r2SCAN predicts that Au2BaRh [R-3m, no. 166] has a phonon-limited in-plane resistivity ρab at 300 K of 20.89 uOhm cm, a ρph(300 K) along c of 129.9 uOhm cm, an e-ph coupling constant of 0.396 and an electronic mean free path at T = 300 K of 6.437 nm.
r2SCAN gives COZr2 [R3m, no. 160] (fixed Ti2CO cell) a phonon-limited in-plane resistivity ρab at 300 K of 10.72 uOhm cm, a ρph(300 K) along c of 22.76 uOhm cm, an e-ph coupling constant of 0.194 and an electronic mean free path at T = 300 K of 20.43 nm.
PBEsol predicts that GaGePt6 [I-42m, no. 121] has a phonon-limited in-plane resistivity ρab at 300 K of 42.64 uOhm cm, a ρph(300 K) along c of 51.57 uOhm cm, an e-ph coupling constant of 0.377 and an electronic mean free path at T = 300 K of 4.300 nm.
r2SCAN gives AgCu2GaS4 [I-42m, no. 121] a phonon-limited in-plane resistivity ρab at 300 K of 44.85 uOhm cm, a ρph(300 K) along c of 49.26 uOhm cm, an e-ph coupling constant of 0.400 and an electronic mean free path at T = 300 K of 4.628 nm.